DFT results

When Ca2PtAuN (P4/mmm) is calculated with EV93, the D(E) averaged from about 0.4 eV below to about 0.4 eV above EF is 0.437 states/eV per atom.

When Ca2Ru4B2SnSi3 (I4mm) is calculated with PET-OMat-S (machine-learned potential), the ΔEf is -0.46 eV/atom.

When a rhombohedral ordered Ga0.8Al0.2P(11-20) slab (R3m) (film thickness 3.8 Å) is calculated with GGA-PBEsol, the γ_surf is 0.72 J/m2.

We ran r²SCAN on Ag substituting for Rh (site 1 of 5) in FeIr3Rh12 (P4/mmm) (8.33% Ag) and found that its D(E) averaged from about 0.4 eV below to about 0.4 eV above EF is 1.141 states/eV per atom, its degree of spin polarisation around EF is -0.60 %, its net μ_spin per cell is 4.412 μB and its largest atomic spin magnetic moment is 3.433 μB.

When the (10-10) surface of Co (P6/mmm) (11.2 Å film) is calculated with HSE (remark: doubtful: the cells may be in different spin or electronic states, so their differences needn't come from the stated change), the D(E) averaged from about 0.2 eV below to about 0.2 eV above EF is 0.214 states/eV per atom and the degree of spin polarisation around EF is -2.45 %.

We ran HSE on Ca2BiF (P4/nmm) and found that its calculated minimum direct band gap is 1.730 eV.

When a monoclinic Pd3Cu7(1 0 0) slab (C2/m) (film thickness 12.9 Å) is calculated with r²SCAN, the γ_surf is 1.79 J/m2.

When a monoclinic potassium dititanate(0 1 0) slab (C2/m) (film thickness 5.7 Å) is calculated with GGA-PBEsol, the calculated minimum direct band gap is 3.678 eV.

We ran GGA-PBEsol on Ti substituting for Sc in a sheet of ScSe2 (1 in 12) (remark: doubtful) and found that its calculated largest energy gap near the Fermi level is 0.605 eV.

When La_Ni⁰ (site 3 of 3) in tetragonal La2Ni4GaSi3 (P-4m2) (supercell size: 30 atoms) is calculated with r²SCAN, the D(E) averaged from about 0.4 eV below to about 0.4 eV above EF is 0.598 states/eV per atom.

When rhombohedral ordered InP0.8As0.2 (R-3m) is calculated with LDA (remark: doubtful: it includes the strain energy of another functional's geometry), the ΔEf is -0.04 eV/atom.

We ran optB86b-vdW on Sc_Hf (site 2 of 2) in rhombohedral ordered HfAs0.5P0.5 (R3m) (1 out of 26) (remark: doubtful: it includes the strain energy of another functional's geometry) and found that its ΔE_sub is -0.35 eV.

We ran GGA-PBEsol on a tetragonal MnAgZn(1 0 0) slab (P4/nmm) (film thickness 6.9 Å) (remark: doubtful) and found that its magnetization M is 0.30 μB/atom.

When an orthorhombic Sc7Co2Se2(0 1 0) slab (Imm2) (film thickness 13.8 Å) is calculated with MACE-MPA-0 (machine-learned potential), the γ_surf is 1.57 J/m2.

We ran r²SCAN on Nb_Ta in WC-type tantalum mononitride (doped with 25% niobium) and found that its D(E) averaged from about 0.4 eV below to about 0.4 eV above EF is 0.053 states/eV per atom.

We ran r²SCAN on Ni_Ir in cubic Ir3Sn7 (Im-3m) (1 out of 12) and found that its cell parameter a is 9.429 Å, its ⟨d⟩ from the doped site to its 9 NNs is 2.773 Å and its ΔV/V (per-atom volumes) is -0.017 %.

When a hexagonal UOs2(10-10) slab (P6_3/mmc) (film thickness 4.7 Å) is calculated with GGA-PBEsol, the D(E) averaged from about 0.2 eV below to about 0.2 eV above EF is 2.631 states/eV per atom.

When monoclinic La4SnPbO10 (P2/m) is calculated with SCAN+rVV10, the volume is 13.7 Å3/atom.

When a tetragonal YCo2Si2(1 0 0) slab (I4/mmm) (film thickness 7.7 Å) is calculated with r²SCAN, the γ_surf is 2.33 J/m2.

We ran HLE16 on a sheet of Bi2Te3 and found that its ionization energy is 6.53 eV.

When Vac_Ni⁰ in monoclinic Fe5Co2Ni (Pm) (supercell size: 32 atoms) is calculated with GGA-PBEsol, the D(E) averaged from about 0.4 eV below to about 0.4 eV above EF is 1.036 states/eV per atom, the degree of spin polarisation around EF is -37.82 %, the net μ_spin per cell is 66.37 μB and the largest atomic spin magnetic moment is 2.620 μB.

When Pb_Si in rhombohedral V3Mn4Si (R-3m) (1 out of 4) is calculated with BEEF-vdW, the D(E) averaged from about 0.4 eV below to about 0.4 eV above EF is 0.588 states/eV per atom, the degree of spin polarisation around EF is -45.06 %, the net μ_spin per cell is 4.097 μB and the largest atomic spin magnetic moment is 0.756 μB.

When Br_F in orthorhombic RbH2OF (Pnma) (1 out of 8) is calculated with AM05 (remark: doubtful: it includes the strain energy of another functional's geometry), the ΔE_sub is 2.40 eV.

We ran HSE on W_V in monoclinic lanthanum vanadate (1 out of 4) and found that its ΔE_sub is 2.49 eV.